Calculated properties

We ran r²SCAN on the (110) SnCrCuS4 surface (Imma) and found that its γ_surf is 0.6 J/m^2. When the (103) NiV2Ti2 surface (I4/mmm) (no spin) is calculated with r²SCAN, the γ_surf is 2.3 J/m^2. When the (100) In3AgZr4 surface (I4/mmm) is calculated with r²SCAN, the γ_surf is 1.4 J/m^2. When the (0001) surface of BaZnGa (P-6m2) is calculated with r²SCAN, the γ_surf is 0.8 J/m^2. We ran r²SCAN on the (010) surface of Nd3Rh3Si (Cmcm) and found that its γ_surf is 1.1 J/m^2. We ran r²SCAN on the (10-12) GaCoMn surface (P-3m1) and found that its γ_surf is 1.7 J/m^2. We ran r2SCAN+rVV10 on the (110) In5As3Se3 surface (Cm) (remark: may be polar) and found that its γ_surf is 0.7 J/m^2. When the (20-1) surface of Sc5Se5S (C2/m) is calculated with r²SCAN, the γ_surf is 0.6 J/m^2. When the (0001) RbK2HoP2O8 surface (P-3m1) is calculated with r²SCAN, the γ_surf is 0.4 J/m^2. When the (110) surface of BaAg3Al5 (Cmcm) is calculated with PBEsol (remark: perhaps lowered by a distortion), the γ_surf is 1.0 J/m^2. When the (-111) SrMgVP2O8 surface (P-1) is calculated with r2SCAN+U, the γ_surf is 0.7 J/m^2. When the (100) InMg2AgS4 surface (Cm) is calculated with r²SCAN (remark: may be polar), the γ_surf is 0.6 J/m^2. We ran r2SCAN+rVV10 on the (10-13) surface of LiBiSnTe3 (P3m1) (remark: perhaps lowered by a distortion) and found that its γ_surf is 0.4 J/m^2. We ran r²SCAN on the (20-21) AlTaHfC surface (P6_3mc) and found that its γ_surf is 2.2 J/m^2. We ran r²SCAN on the (102) Ni2BaSi2 surface (I4/mmm) (no spin) and found that its γ_surf is 1.0 J/m^2. We ran r2SCAN+rVV10 on the (100) orthorhombic SnSe surface (Pnma) and found that its γ_surf is 0.3 J/m^2. When the (010) IrMg2Lu surface (Cmcm) is calculated with r²SCAN, the γ_surf is 0.9 J/m^2. We ran r²SCAN on the (01-12) Zr8C3O2 surface (R-3m) and found that its γ_surf is 1.7 J/m^2. We ran r²SCAN on the (10-14) YScB2O6 surface (R-3) and found that its γ_surf is 0.9 J/m^2. We ran r2SCAN+rVV10 on the (010) surface of KCOF3 (P21/c) and found that its γ_surf is 0.2 J/m^2. We ran r2SCAN+rVV10 on the (100) MnZn3Se4 surface (P-43m) and found that its γ_surf is 0.7 J/m^2. We ran r2SCAN+rVV10 on the (110) K2GeAs2 surface (Ibam) and found that its γ_surf is 0.3 J/m^2. When the (3-2-12) surface of Sr3Sc(BO3)3 (R-3) is calculated with r²SCAN, the γ_surf is 1.0 J/m^2. We ran r2SCAN+rVV10 on the (0001) In3Te4 surface (R-3m) and found that its γ_surf is 0.1 J/m^2. When the (2-1-12) Ru2BaO6 surface (P-31m) is calculated with r²SCAN, the γ_surf is 0.8 J/m^2. We ran r²SCAN on the (201) GaPd2Pr surface (Pnma) and found that its γ_surf is 1.2 J/m^2. We ran r2SCAN+rVV10 on the (001) Hf2Se3 surface (Cc) and found that its γ_surf is 0.9 J/m^2. We ran r²SCAN on the (102) surface of LuZnAsO (P4/nmm) and found that its γ_surf is 0.8 J/m^2. We ran r2SCAN+rVV10 on the (001) PdS2Cl6 surface (P-1) and found that its γ_surf is 0.1 J/m^2. We ran r2SCAN+U on the (101) surface of BeCr2O4 (Pnma) and found that its γ_surf is 2.1 J/m^2. When the (001) surface of AgIn3As2Se2 (P-4m2) is calculated with r2SCAN+rVV10, the γ_surf is 0.3 J/m^2. When the (001) ZrHf3N surface (Cm) is calculated with r²SCAN, the γ_surf is 1.9 J/m^2.